MgCdZn4Se6 (magnesium cadmium zinc selenide) in Pmm2 | PBEsol | hole effective mass (harmonic mean over directions) 0.285 m_0 | polycrystalline shear modulus in the Voigt-Reuss-Hill approximation 22.71 GPa | polycrystalline Young's modulus (Hill) 60.42 GPa | isotropic Poisson ratio (VRH) 0.330 | polycrystalline longitudinal sound velocity 4.209 km s⁻¹
InAlO3 in R-3 | SCAN (remark: doubtful: it includes the strain energy of another functional's geometry) | enthalpy of formation -2.59 eV/atom